When a tantalum-on-hafnium substitution in Hf1 Te4 Ti1 (P2/m, #10) (1 in every 4 substituted) is calculated with SG4, the density of states within about 0.4 eV of the Fermi level is 0.515 states/eV per atom. When Cl6 Cu2 Sn1 (R-3, #148) is calculated with HSE06+D3, the theoretical smallest direct gap is 2.317 eV. When a neutral O interstitial in Cr7Se8 (C2/m) (30-atom cell) is calculated with PBEsol, the density of states within about 0.4 eV of the Fermi level is 0.629 states/eV per atom, the spin polarisation near the Fermi level is 1.12 %, the net spin moment of the cell is 6.63 μB and the largest spin moment on one atom is 3.083 μB. We ran HSEsol on the (010) Cd2 Pb1 Se4 Zn1 surface (Cm, #8) (8.5 Å slab) and found that its ionization energy is 5.72 eV. When the (110) Li2 O1 surface (P4$_2$/mnm, #136) (12.1 Å slab) is calculated with PBEsol, the electron affinity is 1.02 eV. When As1 Cs1 Zn1 (C2/m, #12) is calculated with r2SCAN+SOC, the mean electron effective mass is 0.27 m_e. We ran optB86b-vdW on the (100) Ge1 Mg2 Pt1 Sr1 surface (I4mm, #107) (6.6 Å slab) and found that its density of states within about 0.2 eV of the Fermi level is 0.604 states/eV per atom. We ran SG4 on the (10-10) surface of Sc3Pt2Ag3 (P-62m) (6.3 Å film) and found that its work function is 3.52 eV. We ran HSE06 on TiMnPtAl (F-43m) and found that its theoretical widest gap near the Fermi level is 1.114 eV and its theoretical gap between filled and empty levels is 1.114 eV. When TiCr (P63/mmc) is calculated with r2SCAN, the lattice constant a is 4.861 Å and the lattice constant c is 8.276 Å. We ran PBEsol on the (11-20) C2 P1 Sb1 Ti4 surface (P-6m2, #187) (6.3 Å slab) and found that its surface energy is 2.23 J/m2. When Au9Ga2Bi (P6/mmm) is calculated with vdW-DF3-opt2, the density of states within about 0.4 eV of the Fermi level is 0.300 states/eV per atom. We ran r2SCAN on a (100) film of Ta6Ru5Rh (about 12 Å thick ({110} on the underlying tetragonal axes), with Mn for the outermost Ru) and found that its density of states within about 0.2 eV of the Fermi level is 0.889 states/eV per atom, its spin polarisation near the Fermi level is -17.82 % and its largest spin moment on one atom is 3.718 μB. When Ta substituting for Nb (site 1 of 2) in TiNb3Mo4 (Pmmm) (1 in 12) is calculated with PET-OMat-S (machine-learned potential), the substitution energy is -0.16 eV. We ran LDA on the (110) Au1 C2 Rb1 surface (P4/mmm, #123) (12.6 Å slab) and found that its ionization energy is 4.93 eV. When Co substituting for B in cubic BAs (F-43m) (1 in 27) is calculated with DD-r2SCANH (remark: doubtful: the run may have ended in a false, metastable or unconverged electronic or spin state), the theoretical gap between filled and empty levels is 0.000 eV, the net spin moment of the cell is 0.250 μB and the largest spin moment on one atom is 0.480 μB. We ran r2SCAN on a palladium-on-germanium substitution (next to 3 Co and 6 Ti) in Co1 Ge1 Ti1 (P31m, #157) (1 in every 9 substituted) and found that its spin polarisation near the Fermi level is 6.61 %. When Zr substituting for Sc (site 2 of 2) in LaYSc6 (P-6m2) (16.7% Zr) is calculated with r2SCAN, the lattice constant a is 6.843 Å, the lattice constant c is 5.319 Å, the mean distance from the doped site to its 12 nearest neighbours is 3.354 Å and the change in volume per atom is -1.328 %. We ran revTPSS on SnSb11 (P3m1) and found that its density of states within about 0.4 eV of the Fermi level is 0.268 states/eV per atom. We ran r2SCAN on a sulfur-on-arsenic substitution (8-fold site) in As3 Cd4 K1 (R-3m, #166) (1 in every 12 substituted) and found that its lattice constant a is 4.519 Å, its lattice constant c is 35.92 Å, its mean distance from the doped site to its 8 nearest neighbours is 2.959 Å and its change in volume per atom is 0.161 %. When Co2 Cu1 F8 Sr1 (Cmmm, #65) is calculated with r2SCAN, the lattice constant a is 6.756 Å, the lattice constant b is 7.201 Å, the lattice constant c is 6.598 Å, the density is 4.356 g/cm³, the mean distance to the nearest neighbour is 2.042 Å and the shortest distance between two atoms is 1.964 Å. When a lead-on-scandium substitution in Al1 O6 Sc1 Y2 (R-3, #148) (1 in every 4 substituted) is calculated with r2SCAN, the net spin moment of the cell is 1 μB and the largest spin moment on one atom is 0.268 μB. We ran OFR2 on Ge1 Ni1 O4 Zn1 (Cmcm, #63) (remark: not the ground state) and found that its largest spin moment on one atom is 1.632 μB. We ran PBEsol on a neutral aluminum-on-phosphorus antisite defect (site 5 of 6) in Al1 In6 P6 Sb1 (R3m, #160) (42-site supercell, all Δμ = 0 relative to the elemental phases) (remark: doubtful: it relaxed to a cell whose proportions differ from the given one's by over 8%) and found that its formation energy is 2.46 eV. When a neutral aluminum-on-cobalt antisite defect in Al4 Co1 Ti1 (Amm2, #38) (36-site supercell, all Δμ = 0 relative to the elemental phases) is calculated with PBEsol, the formation energy is 0.79 eV. When a neutral vacant scandium site in La1 P4 Sc1 Y2 (P2/m, #10) (32-site supercell, all Δμ = 0 relative to the elemental phases) is calculated with MACE-MPA-0 (machine-learned potential), the formation energy is 5.47 eV. We ran HSE06 on H3 Lu3 Se2 Te1 (R32, #155) and found that its theoretical band gap is 2.13 eV. When Al1 Ca6 Mg5 (C2/m, #12) is calculated with optB88-vdW, the density of states within about 0.4 eV of the Fermi level is 0.709 states/eV per atom. We ran PBEsol on a neutral tantalum-on-silicon antisite defect (site 1 of 2) in O8 Sc1 Si2 Ta1 (I-4, #82) (24-site supercell, all Δμ = 0 relative to the elemental phases) and found that its formation energy is 1.77 eV. We ran r2SCAN on the (001) rock-salt NaCl surface (Fm-3m, #225) (14.0 Å slab) and found that its mean distance to the nearest neighbour is 2.773 Å. We ran r2SCAN on a chromium-on-silver substitution in Ag1 C1 N1 O1 (R-3, #148) (1 in every 6 substituted) and found that its theoretical widest gap near the Fermi level is 1.108 eV and its theoretical gap between filled and empty levels is 1.108 eV. When the (010) Cr1 La1 Se3 surface (Pnma, #62) (7.9 Å slab) is calculated with HSE06, the net magnetic moment is 0.60 μB/atom.